When the Mn solute–vacancy exchange jump into a neighboring Mo site of molybdenum (Mo) (Im3̄m, #229) (hop length 2.73 Å, hop vector (0.5, 0.5, 0.5) in units of the lattice vectors a, b, c) is calculated with RPBE + a wind-force scattering model (remark: the same calculation in r2SCAN missed its lab check; the functionals differ widely; its sign is often wrong in transition metals), the wind effective charge–resistivity product K for current along the hop direction (negative if the atom is pushed with the electrons) is -48 μΩ-cm.

We ran ωB97X-D3(BJ) on gaseous BiMe2⁻ (singlet, anion of: dimethylbismuth) and found that its centre-to-ligand Bi–C distance is 2.291 Å and its θ(C–Bi–C) is 91 °.

When C in an interstitial site at the intrinsic (111) stacking fault in ruthenium (Ru) (Fm3̄m, #225) is calculated with r2SCAN (VASP) (remark: not checked against measurements), the minimum segregation energy over the fault sites (E_seg < 0 when bound) is 1.021 eV and the minimum segregation energy among sites near the fault, negative if attractive is 0.105 eV.

We ran r2SCAN+rVV10 on the reaction Si-O + H2O → Si-OH + H-O of one molecule with one Si-O bond in H-free a-SiO_xC_y with 9 at.% C (cell composition Si₄₂C₁₀O₆₄) (at the top of the barrier, for one 1.67 Å bond picked for a low TS, first shell of attacked Si: 4 O, of leaving O: 2 Si, angle at that O: 133°) (remark: the glass is a bond-switching model) and found that its Bader effective charge of the Si being attacked is 3.26 e, its QTAIM charge of the leaving O atom is -1.53 e, its Bader charge on the O atom of the molecule is -1.38 e and its Bader charge q(H) of the transferred atom is 0.66 e.

We ran RPBE on rescaled rev-vdW-DF2 geometries on inward diffusion of O at the Si-terminated C54-TiSi2(111) surface (axes a < b < c, 1.5 O atoms/nm², from its most stable site up to 2.15 Å deep to that 2.15 to 4.3 Å deep) (remark: not checked against measurements; the clean surface is partly reconstructed) and found that its overall activation energy (no ZPE) is 0.57 eV.

We ran ωB97M-V/C-PCM//B3LYP-D4 on Si–O bond cleavage in Si(OSiH₃)₂Cl-OSiH₃ (a cluster model of SiO₂) by HF₂⁻ in aqueous solution (3 extra explicit H2O, [etchant] = 1 M, associative pathway) (remark: this method missed its lab check) and found that its ΔG‡(25 °C, largest rise from reactants or any earlier minimum) is 58.6 kJ/mol and its log10(k_Eyring/s⁻¹) per bond at 25 °C with 1 mol/L etchant is 2.5.

We ran PBE0-D3(BJ)/SMD//B3LYP-D4 on aqueous Si-O bond rupture in the Si(NH₂)(OH)₂-OSiH₃ cluster model of Si oxynitride with HF and H₃O⁺ as co-reactants (extra explicit H2O: 3, etchant: 1 mol/L, preassociated, mechanism: associative) (remark: this method missed its lab check; the change with temperature is unreliable; probably overstates the barrier, as another protonated group would leave first) and found that its log10(k_Eyring/s⁻¹) per bond at 80 °C with 1 mol/L pre-associated etchant is 5.6.

When HfCl4 adsorbed on a full inhibitor layer of CF3COOH (bound by CF3COOH + OH* → C2O2F3* + H2O; 3.4 per nm²) on a-SiO₂ with a surface OH coverage of 4.1 per nm² (slab cell with a surface area of 1.45 nm²) is calculated with ωB97M-V//r2SCAN+rVV10 (remark: not checked against measurements; one patch of a glass that a learned potential made; the slab has a lower form), the adsorption energy for molecular (undissociated) adsorption, negative if favourable is -0.79 eV.

We ran HSE06 on r2SCAN geometries on an O atom (bonded to 1 In and 3 Zn; 3.93 Å from the defect) at an O vacancy (charge 0; the missing O was bonded to 2 In and 3 Zn; nearest metals Zn at 2.0 Å, In at 2.0 Å, Zn at 2.1 Å, In at 2.2 Å and Zn at 2.5 Å) in amorphous In-Zn oxide (In:Zn = 1:2) (remark: such values missed their lab check; a learned potential made the glass; it may ionize in a larger cell) and found that its ¹⁷O NMR quadrupolar coupling parameter C_Q is 2.28 MHz.

When N2O adsorbed on bare β-Ga2O3(010) (coverage 0.73 per nm², intact) is calculated with RPBE-D3//r2SCAN+rVV10 (remark: the surface is metastable, as it has a lower form), the adsorption energy (negative if bound) is -0.40 eV.

We ran rev-vdW-DF2 on *(CH₃)₃CNH₂ → *(CH₃)₃CNH + *H on t-MoSi₂(112) (tetragonal phase, Si-terminated) and found that its transition-state N–H bond length for the bond being broken is 1.54 Å, its ν‡ (magnitude of the imaginary frequency, fixed slab) is 1047 cm-1, its transition-state net Bader charge of the adsorbate is -0.65 e and its ΔE_ZPE‡ for the forward reaction is -0.22 eV.

We ran ωB97M-V//ωB97X-D3(BJ) on Sc(SiH₃)Cl₂⁻(g) → Sc(SiH₃)Cl(g) + Cl⁻(g) (remark: not checked against measurements; unsure, as CCSD(T) disagrees) and found that its energy change on dissociation at 0 K is 3.52 eV.

When Gd-doped wurtzite GaN with Gd on 16.7% of cation sites ((0001) epitaxial film, +1% biaxial strain, alloy modeled by one Ga₄₀Gd₈N₄₈ SQS) is calculated with DFT-LDA (remark: not checked against measurements), the piezoelectric coupling coefficient k_t^2 is 6.5 %.

When a Zn atom (neighbours O at 1.92, 1.93, 1.99 and 2.14 Å; H at 1.88 Å; nearest metal Zn at 2.64 Å; 1.88 Å from the defect) at interstitial H (charge 0; as H on metal; nearest metals Zn at 1.6 Å, Zn at 1.7 Å, Zn at 1.9 Å, Zn at 3.2 Å and Zn at 3.2 Å) in amorphous In-Ga-Zn oxide (In:Ga:Zn = 2:1:3) is calculated with r²SCAN (remark: a learned potential made the glass; the structure isn't a minimum in HSE06; this form is never the stable one in HSE06), the s-orbital spin population in the atom's PAW sphere is -0.004 electrons, the atomic p spin population (PAW sphere) is -0.003 electrons and the l = 2 spin population in the atom's PAW augmentation sphere is 0.029 electrons.

When gaseous Hf(NMe2) (name: (dimethylamido)hafnium) is calculated with ωB97X-D3(BJ), the ZPE is 2.216 eV.

We ran r²SCAN on rock salt AlN with In on 8.33% of the cation sites (stress-free, one quasi-random Al44In4N48 cell) (remark: the same calculation in r2SCAN+rVV10 missed its lab check) and found that its energy relative to the wurtzite phase is 439.7 meV per formula unit.

When an O atom (bonded to 2 Si at 1.56 to 1.83 Å with an angle of 173°; 3.6 Å from the defect's centre; 3.5 Å into the amorphous SiO2 from the interface) at an O dangling bond (backed by one Si) (charge -1; 5.8 Å into the amorphous SiO2 from the interface) in a stack of (110)Si/SiO₂ structure is calculated with HSE06 ΔSCF (remark: atoms' shifts narrowly missed their lab check; one small model of the interface; atoms move off their sites), the O 1s core-level shift relative to the same atom in the defect-free structure is -2.58 eV.

When the gas-phase dissociative ionization e⁻ + CHCl=CHCl → CHClCH⁺ (rearranged) + Cl + 2 e⁻ (parent molecule: (Z)-1,2-dichloroethylene) is calculated with CCSD(T)//ωB97X-D3(BJ), the minimum energy thermochemically required for the reaction at 0 K is 12.01 eV.

We ran GGA-PBEsol on anatase TiO2 with 1 Pb for Ti and 2 F for O in 8 formula units (lowest arrangement found, stress-free, space group P-42m) (remark: not checked against measurements) and found that its calculated VBM–CBM gap is 2.03 eV.

We ran r2SCAN+rVV10 on the etch reaction NiCl2(s) + C2H6(g) → NiCl(C2H5)(g) + HCl(g) of solid NiCl₂ (R-3m) (remark: another spin state is close in energy) and found that its overall reaction energy, normalized per atom removed is 4.23 eV.

We ran r²SCAN on a Ga atom (bonded to 4 O; 3.71 Å from the defect) at an O vacancy holding one H (charge +1; as H on metal; the missing O was bonded to 1 In, 1 Ga and 1 Zn; nearest metals Ga at 1.8 Å, In at 2.3 Å, Zn at 2.6 Å, Ga at 3.3 Å and Zn at 3.5 Å) in non-crystalline In–Ga–Zn oxide with [In]:[Ga]:[Zn] = 2:1:1 (remark: not checked against measurements; a learned potential made the glass; without the cell's charged background, about 0.2 eV higher per unit of positive charge; with the core hole its sign may differ) and found that its Ga 1s binding energy shift in the initial-state approximation, relative to the Ga mean in the pristine film is -0.10 eV and its initial-state Ga 1s core-level binding energy shift relative to the same atom in the defect-free structure is 0.15 eV.

We ran r2SCAN+rVV10 on rescaled r2SCAN geometries on the V_Cu–Br complex in copper dialuminide (CuAl₂) (I4/mcm, #140) (Br coordinated by 6 Al and 2 Cu, one Al displaced from its own site onto the Cu sublattice, vacancy formation energy included, Br referenced to Br₂ gas and removed Cu to elemental Cu) (remark: not checked against measurements) and found that its solution energy E_sol excluding zero-point energy is 2.41 eV and its ΔE_sol (with r2SCAN ZPE correction) is 2.42 eV.

We ran r2SCAN ΔSCF on r2SCAN+rVV10 geometries on a Cl atom (bonded to Al) of intact adsorbed AlCl3 on Al(111) (clean surface) (surface coverage 0.91 nm⁻²) (remark: not checked against measurements; a charge-transfer final state, so the main line may lie higher) and found that its Cl 2p3/2 binding energy shift relative to Cl bonded to Al in gas-phase AlCl₃ (work function of the adsorbate-free surface added) is -3.37 eV and its Cl 2p3/2 BE shift due to final-state effects, referenced to Cl bound to Al in AlCl₃ vapor (WF of the adsorbate-free surface added to the BE) is -2.04 eV.

When an O atom (bonded to 2 Ga and 1 Zn; 2.86 Å from the defect) at an O vacancy holding two H (charge 0; as two H on metals; the missing O was bonded to 3 Ga; nearest metals Ga at 1.6 Å, Ga at 2.2 Å, Ga at 3.1 Å, Zn at 3.2 Å and Ga at 3.3 Å) in a-GaZnO (Ga:Zn = 2:1) is calculated with HSE06 on r2SCAN geometries (remark: such values missed their lab check; a learned potential made the glass), the ¹⁷O NMR quadrupolar coupling parameter C_Q is 5.91 MHz.

When polar orthorhombic (Pca21) ZrO₂ with Ce on 6.25% of the cation sites ((111) film, in-plane biaxial strain -1%, a single quasi-random Zr₃₀Ce₂O₆₄ configuration, best (lowest) unconstrained path found for reversing P in 32 f.u.) is calculated with GGA-PBEsol (remark: not checked against measurements), the energy barrier for polarization reversal is 24.9 meV per formula unit.

When lone bismuth atom on a free-standing one-layer GaS membrane with one missing S atom in the top face is calculated with rev-vdW-DF2 on r2SCAN+rVV10 geometries (remark: the same calculation in r2SCAN+rVV10 missed its lab check; may not be converged), the depth of the deepest binding site below the free-atom energy (positive if bound) is 2.44 eV, the E_TS − E_free atom for penetration through the sheet is 1.19 eV, the most favourable site energy, adatom on the perfect sheet taken as zero is -2.20 eV and the energy relative to an adatom on the pristine sheet at the transition state for passing through is 1.43 eV.

We ran scalar-relativistic PBE0 on a pair of neutral Mo and Ir atoms in vacuum (lowest state found, referenced to the free atoms) (remark: not checked against measurements; lacks spin-orbit coupling, which matters here) and found that its interaction energy at a separation of 1.1 Å is 140.9 eV, its interaction energy at a separation of 1.2 Å is 84.19 eV, its interaction energy at a separation of 1.3 Å is 49.13 eV, its interaction energy at a separation of 1.4 Å is 27.53 eV, its interaction energy at a separation of 1.5 Å is 14.32 eV and its interaction energy at a separation of 1.6 Å is 6.360 eV.

When H interstitial in 3:1:1 (In:Ga:Zn) amorphous In-Ga-Zn oxide (168-atom cell, configuration 6, Fermi energy at the conduction band edge, ½H₂ reference) is calculated with r²SCAN (remark: a learned potential made the glass; not checked against measurements), the E_form (q = +1, most stable site) is -1.52 eV and the E_form at the most stable site (q = -1, hydride only for q = -1) is 1.20 eV.

When a B atom (in BCl2; bonded to 2 Cl, and to Ir of the surface) of reacted BCl3 (split into BCl2 (on Ir) and Cl (on Ir)) on Ir(111) (clean surface) (surface coverage 0.98 nm⁻²) is calculated with r2SCAN+rVV10 (remark: other products may be lower), the length of the shortest boron–chlorine bond is 1.75 Å, the B-Cl bond length (max) is 1.87 Å, the B(adsorbate)-Ir(surface) bond distance is 1.99 Å and the height z (z = 0 at the top heavy atom of the adsorbate-free surface) is 2.1 Å.

When Ti(OiPr)4 adsorbed on hydroxylated α-Al2O3(0001), with 15.3 bridging OH per nm² (molecularly adsorbed at 0.73 per nm²) is calculated with r2SCAN+rVV10, the substrate deformation energy E_def,sub is 0.29 eV, the E_def(adsorbate) is 0.54 eV, the E_int between the deformed adsorbate and surface is -2.49 eV and the nonlocal vdW term of the adsorption energy is -0.93 eV.

We ran HSE06 on r2SCAN geometries on an O atom (bonded to 4 In at 2.16 to 2.31 Å) in amorphous In-Zn oxide (In:Zn = 1:1) (defect-free, quenched sample 3) (remark: such values missed their lab check; a learned potential made the glass) and found that its ¹⁷O NMR quadrupolar coupling parameter C_Q is 1.68 MHz.

We ran DD-PBE0 on HSE06 geometries on interstitial O in InGaZnO4 (P2/m) (Ga and Zn ordered in rows, charge -1, spin 1/2, about Cs symmetry) (remark: this charge is never the stable one; the state is in doubt) and found that its integrated spin density summed over all Ga sites is -0.01 electrons, its integrated spin density summed over all In sites is 0.00 electrons, its integrated spin density summed over all O sites is 1.02 electrons and its integrated spin density summed over all Zn sites is -0.01 electrons.